Calculated properties

We ran ωB97X-D3(BJ) on gaseous CF3CH=CHF⁺ (doublet, cation of: (E)-1,3,3,3-tetrafluoropropene) and found that its highest Hirshfeld spin population among the fluorine atoms is 0.13, its minimum Hirshfeld spin population on a single CH group is 0.3, its maximum Hirshfeld α − β electron population of any one CH group is 0.50 and its spin population from Hirshfeld analysis on the carbon atom carrying no hydrogen is 0.03.

We ran LAK on r²SCAN geometries on an O atom (neighbours Zn at 1.94 Å (which has 4 O), Zn at 2.00 Å (4 O), Zn at 2.16 Å (5 O), In at 2.18 Å (6 O); H at 2.21 Å; 2.21 Å from the defect) with the most spin in its sphere at interstitial H (charge 0; as H on metal; nearest metals Zn at 1.7 Å, In at 2.7 Å, In at 2.7 Å, In at 2.8 Å and In at 3.0 Å) in amorphous indium gallium zinc oxide with an atomic ratio of In:Ga:Zn = 4:1:1 (remark: a learned potential made the glass; this form is never the stable one in HSE06) and found that its Fermi contact coupling A_iso of ¹⁷O is -62.0 MHz, its oxygen-17 principal hyperfine parameter A of smallest magnitude is -17.0 MHz, its ¹⁷O hyperfine tensor eigenvalue of second-largest magnitude is -18.0 MHz and its largest-magnitude principal component of the oxygen-17 hyperfine interaction is -152 MHz.

When an O atom (bonded to 2 In and 2 Ga at 1.96 to 2.17 Å) in a-InGaZnO4 (melt-quench model no. 7, without defects) is calculated with LAK on r²SCAN geometries (remark: such values missed their lab check; a learned potential made the glass), the oxygen-17 quadrupolar coupling C_Q is 1.28 MHz.

When the reaction Ta((CH3)3CN)(N(CH3)2)(NH2)* → Ta((CH3)3CN)(N(CH3)2)(NH)* + H* on N-terminated ε-TaN(10-11) is calculated with optB88-vdW//rev-vdW-DF2 (remark: the same calculation in rev-vdW-DF2 missed its lab check), the intrinsic activation energy of the surface step, from the adsorbed reactant is 0.93 eV.

When the nonpolar orthorhombic Pbcn polymorph of HfO2 in which La occupies 3.12% of the metal positions and F occupies 1.56% of the anion positions (fully relaxed, single Hf31LaO63F SQS) is calculated with PBEsol (remark: not checked against measurements), the calculated energy band gap (counting any defect levels) is 4.68 eV.

We ran r²SCAN+rVV10//rev-vdW-DF2 on the CoI2/Co(0001) adsorption system (remark: the same calculation in rev-vdW-DF2 missed its lab check) and found that its Ead (negative = bound) is -4.14 eV and its reaction energy of formation from solid cobalt, gaseous HI and gaseous H2 is -3.63 eV.

We ran optB88-vdW//r²SCAN+rVV10 on methoxytrimethylsilane adsorbed on amorphous HfO2 with 6.7 OH/nm² (surface cell area 1.19 nm²) (remark: not checked against measurements; one patch of a glass that a learned potential made) and found that its non-dissociative adsorption energy (negative if bound) is -1.32 eV.

We ran rev-vdW-DF2//r²SCAN+rVV10 on the reaction O-H* + RuCp2 → O-Ru(C5H5)* + CpH (RuCp2 = bis(cyclopentadienyl)ruthenium) on methylated a-SiO2 (SiOCH model) with 2.8 Si-CH3 and 1.4 OH per nm² (surface cell area 1.45 nm²) (remark: r2SCAN+rVV10 missed its lab check on barriers; a lower path may exist; one patch of a glass that a learned potential made; the slab may have a lower form) and found that its activation barrier from the adsorbed state is 2.03 eV and its transition-state energy referenced to the reactants at infinite separation is 1.37 eV.